Calculations on a neutral V_Al center (next to 6 Al, 2 Co, 2 Rh and 4 Ru) in Al₃CoRhRu in No. 38 (24-site supercell, all Δμ = 0 relative to the elemental phases) with PBEsol yield a formation energy of 4.43 eV.
Calculations on a neutral V_N center in ZrNbCN in No. 123 (32-site supercell, all Δμ = 0 relative to the elemental phases) with TPSS (remark: doubtful: it includes the strain energy of another functional's geometry) yield a formation energy of 2.97 eV.
Calculations on a neutral La vacancy in LaRu2Si2 in I4/mmm (25-atom cell, from the pure elements) with rev-vdW-DF2 (remark: doubtful: it includes the strain energy of another functional's geometry) yield a formation energy of 4.96 eV.
Calculations on a neutral V_Zn center in MoSi2-type ZnTi₂ (supercell size: 27 atoms, chemical potential limit: Zn-rich) with PET-OMat-S (machine-learned potential) yield a formation energy of 1.70 eV.
With optB88-vdW, we obtain for a neutral Te_Se center (site 1 of 4) in W₃TaSe₄Te₄ in No. 156 (36-site supercell, all Δμ = 0 relative to the elemental phases) (remark: doubtful: it includes the strain energy of another functional's geometry) a formation energy of 0.65 eV.
Calculations on a neutral Se vacancy in TiZrS2Se2 in P-3m1 (24-atom cell, from the pure elements) with MACE-MPA-0 (machine-learned potential) (remark: doubtful: it includes the strain energy of another functional's geometry) yield a formation energy of 2.13 eV.
With PBE, we obtain for a neutral In vacancy (site 3 of 4) in In4Al3GaSe12 in R3 (40-atom cell, from the pure elements) a formation energy of 3.64 eV.
With r2SCAN, we obtain for a neutral Cᵢ center in Tl₂Au in No. 140 (supercell size: 24 atoms, chemical potential limit: Tl-rich) a formation energy of 3.60 eV.
With LDA, we obtain for a neutral Sb_In center (next to 1 As and 3 Sb) in In₂AsSb in No. 156 (36-site supercell, all Δμ = 0 relative to the elemental phases) (remark: doubtful: it includes the strain energy of another functional's geometry) a formation energy of 1.29 eV.
With rSCAN, we obtain for a neutral O vacancy in Fe2O3 in R-3c (40-atom cell, O-rich) (remark: doubtful: it includes the strain energy of another functional's geometry) a formation energy of 4.10 eV.
Calculations on a neutral V_F center (site 6 of 8) in CdBa₃F₈ in No. 6 (24-site supercell, all Δμ = 0 relative to the elemental phases) with SevenNet-l3i5 (machine-learned potential) yield a formation energy of 4.88 eV.
Calculations on a neutral V_Mg center in antifluorite dimagnesium germanide in No. 225 (supercell size: 24 atoms, chemical potential limit: Mg-rich) with r2SCAN (remark: doubtful: it includes the strain energy of another functional's geometry) yield a formation energy of 1.90 eV.
Calculations on a neutral V_Li center in FeLiP in No. 129 (24-site supercell, all Δμ = 0 relative to the elemental phases) with PBEsol yield a formation energy of 1.70 eV.
With PBE, we obtain for a neutral Ge_Si center (site 1 of 4) in GeSi₂N₄ in No. 6 (28-site supercell, all Δμ = 0 relative to the elemental phases) a formation energy of 2.34 eV.
With PBEsol, we obtain for a neutral Cu vacancy in Pt2CuAl6 in P-3m1 (36-atom cell, from the pure elements) a formation energy of 1.57 eV.
Calculations on a neutral Hᵢ center in ZnCdMg₆O₈ in No. 10 (32-site supercell, all Δμ = 0 relative to the elemental phases) with MACE-MPA-0+D3(BJ) (machine-learned potential) yield a formation energy of 1.57 eV.
Calculations on a neutral Ge_C center (next to 1 Si) in Sn₂Si₃C₄Ge in No. 156 (40-site supercell, all Δμ = 0 relative to the elemental phases) with PBE yield a formation energy of 2.88 eV.
With rVV10, we obtain for a neutral V_S center (site 3 of 4) in WMo₃S₈ in No. 44 (24-site supercell, all Δμ = 0 relative to the elemental phases) a formation energy of 3.14 eV.
Calculations on a neutral V_Ge center (site 1 of 5) in SiGe in No. 8 (supercell size: 30 atoms, chemical potential limit: Ge-rich) with LDA (remark: doubtful: it includes the strain energy of another functional's geometry) yield a formation energy of 3.17 eV.
With TPSS, we obtain for a neutral N vacancy (next to 1 In, 3 Sc and 2 Y) in YSc2In2N5 in Cm (30-atom cell, from the pure elements) (remark: doubtful: it includes the strain energy of another functional's geometry) a formation energy of 3.37 eV.
Calculations on a neutral Liᵢ center in CuPt-ordered AlInP₂ in No. 160 (28-site supercell, all Δμ = 0 relative to the elemental phases) with PBE yield a formation energy of 0.29 eV.
With PBEsol, we obtain for a neutral As_Ge center (site 2 of 2) in Ge₃As₄ in No. 159 (supercell size: 28 atoms, chemical potential limit: Ge-rich) a formation energy of 0.24 eV.
Calculations on a neutral Mo-on-Ta antisite in TaWMo in P3m1 (27-atom cell, from the pure elements) with PBEsol (remark: doubtful: it includes the strain energy of another functional's geometry) yield a formation energy of 0.24 eV.
Calculations on a neutral Co_Hf center in NiCoHfSi₂ in No. 12 (30-site supercell, all Δμ = 0 relative to the elemental phases) with PET-OMat-S (machine-learned potential) yield a formation energy of 3.33 eV.
With WC, we obtain for a neutral Ga_Zn center in zinc gallium oxide spinel (28-site supercell, all Δμ = 0 relative to the elemental phases) (remark: doubtful: it includes the strain energy of another functional's geometry) a formation energy of 1.13 eV.
With SCAN, we obtain for a neutral V_Ge center (site 2 of 3) in Sn₃Ge₃N₈ in No. 6 (28-site supercell, all Δμ = 0 relative to the elemental phases) (remark: doubtful: it includes the strain energy of another functional's geometry) a formation energy of 7.67 eV.
With PET-OMat-S+D3(BJ) (machine-learned potential), we obtain for a neutral As vacancy (next to 4 Al) in GaAl4As5 in Imm2 (30-atom cell, from the pure elements) a formation energy of 3.73 eV.
Calculations on a neutral Ta vacancy in Ta2O5 in Cmmm (under +1.5% of biaxial strain in the (001) plane, 42-atom cell, Ta-rich) with PBE yield a formation energy of 17.29 eV.
Calculations on a neutral Mo_Nb center in MoNbB₄ in No. 191 (24-site supercell, all Δμ = 0 relative to the elemental phases) with MACE-MPA-0 (machine-learned potential) yield a formation energy of 1.36 eV.
Calculations on a neutral Sn_Ti center in SnTiS₃Se in No. 156 (24-site supercell, all Δμ = 0 relative to the elemental phases) with MACE-MPA-0 (machine-learned potential) (remark: doubtful: it includes the strain energy of another functional's geometry) yield a formation energy of 2.68 eV.
Calculations on a neutral Bi_Sb center (site 2 of 3) in BiSb₃Se₂Te₄ in No. 8 (30-site supercell, all Δμ = 0 relative to the elemental phases) with PET-MAD-S 1.6+D3(BJ) (machine-learned potential) yield a formation energy of -0.38 eV.
With PBE+D3(BJ), we obtain for a neutral B interstitial in gray As in R-3m (32-atom cell, from the pure elements) a formation energy of 2.57 eV.